Simulation summary

MgTiO3 [P4mm]
functional: r2SCAN+D3(BJ)
remark: doubtful
directionally averaged hole effective mass (harmonic mean): 1.394 m0

ScIn<sub>2</sub>GaO<sub>6</sub> [R3, no. 146], +1% (0001) biaxial strain
functional: DFT-r2SCAN
directionally averaged hole effective mass (harmonic mean): 1.726 m0

Ba<sub>2</sub>SnTiO<sub>6</sub> [Amm2, no. 38], uniaxially strained by +0.5% along [001]
functional: DFT-r2SCAN
remark: doubtful
directionally averaged hole effective mass (harmonic mean): 1.175 m0

ordered MgS<sub>0.6</sub>Se<sub>0.2</sub>Te<sub>0.2</sub> [Imm2, no. 44]
functional: DFT-r2SCAN
remark: doubtful
directionally averaged hole effective mass (harmonic mean): 0.651 m0

GeS<sub>2</sub> (germanium disulfide) [P6<sub>2</sub>22, no. 180]
functional: r2SCAN+rVV10
directionally averaged hole effective mass (harmonic mean): 1.246 m0

ordered In<sub>0.5</sub>Ga<sub>0.5</sub>AlO<sub>3</sub> [R3, no. 146], -3.6% (0001) biaxial strain
functional: DFT-PBEsol
remark: doubtful
directionally averaged hole effective mass (harmonic mean): 1.998 m0

Li<sub>4</sub>TaBiNb<sub>2</sub>O<sub>12</sub> [R3, no. 146]
functional: optB88-vdW
directionally averaged hole effective mass (harmonic mean): 2.590 m0

alpha-Bi2SeO5 [Aem2], -3% biaxial strain in the (100) plane
functional: r2SCAN+D3(BJ)
directionally averaged hole effective mass (harmonic mean): 1.890 m0
energy difference ΔE with respect to the unstrained lattice: 10.90 meV atom⁻¹
average in-plane stress (σ<sub>xx</sub> + σ<sub>yy</sub>)/2 (tensile > 0): -3.496 GPa

ordered Sc<sub>0.5</sub>Al<sub>0.5</sub>N [R-3m, no. 166], +1% (11-20) biaxial strain
functional: vdW-DF-cx
directionally averaged hole effective mass (harmonic mean): 0.490 m0
energy difference ΔE with respect to the unstrained lattice: 3.187 meV atom⁻¹
average in-plane stress (σ<sub>xx</sub> + σ<sub>yy</sub>)/2 (tensile > 0): 5.107 GPa

SnGeSi2O8 [Cmmm], +1.6% biaxial strain in the (001) plane, other dimensions held
functional: RPBE+D3
directionally averaged hole effective mass (harmonic mean): 1.464 m0

Pb<sub>2</sub>TeO<sub>5</sub> [C2/c, no. 15]
functional: DFT-PBEsol
directionally averaged hole effective mass (harmonic mean): 1.404 m0

melilite-type Sr<sub>2</sub>MgGe<sub>2</sub>O<sub>7</sub>
functional: DFT-r2SCAN
remark: doubtful
directionally averaged hole effective mass (harmonic mean): 6.330 m0

TiO<sub>2</sub> (titanium dioxide) [P3<sub>1</sub>21, no. 152], +1% strain along the [11-20] axis, no transverse cell relaxation
functional: DFT-PBE
remark: doubtful
directionally averaged hole effective mass (harmonic mean): 1.674 m0
measured: unstrained TiO2 (anatase, I41/amd): hole mass 0.8 m_e

kyanite (Al<sub>2</sub>SiO<sub>5</sub>) [P-1, no. 2], uniaxially strained by +1.5% along [001]
functional: DFT-r2SCAN
directionally averaged hole effective mass (harmonic mean): 2.384 m0
energy difference ΔE with respect to the unstrained lattice: 1.903 meV atom⁻¹
σ (uniaxial, tension positive): 4.742 GPa

YGa<sub>2</sub>AlO<sub>6</sub> [R3, no. 146]
functional: DFT-r2SCAN
directionally averaged hole effective mass (harmonic mean): 2.473 m0

NaLiS [P63/mmc]
functional: DFT-PBEsol
directionally averaged hole effective mass (harmonic mean): 0.682 m0
Hill-averaged shear modulus G<sub>H</sub>: 22.85 GPa
isotropic Young's modulus in the Voigt–Reuss–Hill (VRH) scheme: 55.85 GPa
C<sub>11</sub>: 85.36 GPa
C<sub>12</sub>: 30.14 GPa
C<sub>13</sub>: 20.40 GPa

buetschliite (K<sub>2</sub>CaC<sub>2</sub>O<sub>6</sub>), +3% (0001) biaxial strain
functional: DFT (LDA)
directionally averaged hole effective mass (harmonic mean): 2.196 m0
energy difference ΔE with respect to the unstrained lattice: 8.996 meV atom⁻¹
average in-plane stress (σ<sub>xx</sub> + σ<sub>yy</sub>)/2 (tensile > 0): 3.947 GPa

ordered NaTa<sub>0.5</sub>Nb<sub>0.5</sub>O<sub>3</sub> [P4/m, no. 83]
functional: DFT-PBE
remark: doubtful
directionally averaged hole effective mass (harmonic mean): 1.768 m0

ordered Hf<sub>0.75</sub>Ti<sub>0.25</sub>O<sub>2</sub> [P2/m, no. 10], at 3 GPa
functional: DFT-PBE
directionally averaged hole effective mass (harmonic mean): 2.035 m0

rutile germanium dioxide [P4<sub>2</sub>/mnm, no. 136], uniaxially strained by +0.8% along [100]
functional: DFT-PBE
directionally averaged hole effective mass (harmonic mean): 1.383 m0
energy difference ΔE with respect to the unstrained lattice: 0.307 meV atom⁻¹
σ (uniaxial, tension positive): 1.389 GPa

LiBaBi [P-6m2, no. 187]
functional: DFT-PBEsol
directionally averaged hole effective mass (harmonic mean): 0.075 m0

ordered Mg<sub>0.5</sub>Zn<sub>0.5</sub>SnO<sub>3</sub> [Cm, no. 8]
functional: DFT-r2SCAN
remark: doubtful
directionally averaged hole effective mass (harmonic mean): 3.402 m0

SbFeO3 [R3m], -1.5% uniaxial strain along [0001]
functional: DFT-r2SCAN
directionally averaged hole effective mass (harmonic mean): 1.446 m0
maximum local spin moment: 3.969 Bohr magnetons
energy difference ΔE with respect to the unstrained lattice: 1.298 meV atom⁻¹
σ (uniaxial, tension positive): -1.847 GPa

ordered AgCl<sub>0.6</sub>Br<sub>0.4</sub> [Immm, no. 71]
functional: PBE+rVV10L+U
remark: doubtful
directionally averaged hole effective mass (harmonic mean): 0.603 m0

W<sub>2</sub>MoO<sub>9</sub> [P-3m1, no. 164]
functional: DFT-PBE
remark: doubtful: the gap is so narrow that the bands may be inverted
directionally averaged hole effective mass (harmonic mean): 1.685 m0

Sr<sub>2</sub>ScNbO<sub>6</sub> [P4/mmm, no. 123]
functional: mBJ
remark: doubtful
directionally averaged hole effective mass (harmonic mean): 1.753 m0

MgGeTi2O6 [#146], +1.5% (11-20) biaxial strain
functional: DFT-PBEsol
remark: doubtful
directionally averaged hole effective mass (harmonic mean): 5.438 m0

Ruddlesden-Popper Sr2SnO4 [I4/mmm], -1% biaxial strain in the (100) plane
functional: DFT-PBEsol
directionally averaged hole effective mass (harmonic mean): 1.322 m0
energy difference ΔE with respect to the unstrained lattice: 2.812 meV atom⁻¹
average in-plane stress (σ<sub>xx</sub> + σ<sub>yy</sub>)/2 (tensile > 0): -2.956 GPa

ordered ScAl<sub>0.5</sub>Ga<sub>0.5</sub>O<sub>3</sub> [Cm, no. 8], +2.4% (010) biaxial strain
functional: rSCAN
remark: doubtful
directionally averaged hole effective mass (harmonic mean): 3.116 m0

Rb2PtC2 [P-3m1], on the lattice of Cs2PtC2
functional: DFT-PBE
remark: doubtful
directionally averaged hole effective mass (harmonic mean): 0.464 m0

In<sub>3</sub>GaAl<sub>2</sub>P<sub>6</sub> [P3m1, no. 156], sheared by +1.12% between the [11-20] and [0001] axes
functional: DFT-PBEsol
directionally averaged hole effective mass (harmonic mean): 0.243 m0
energy difference ΔE with respect to the unstrained lattice: 0.300 meV atom⁻¹
shear stress: 0.377 GPa

SnGe2SiO8 [Pmmm], +2% uniaxial strain along [010], other dimensions held
functional: DFT-PBE
directionally averaged hole effective mass (harmonic mean): 1.550 m0
energy difference ΔE with respect to the unstrained lattice: 5.002 meV atom⁻¹
σ (uniaxial, tension positive): 8.261 GPa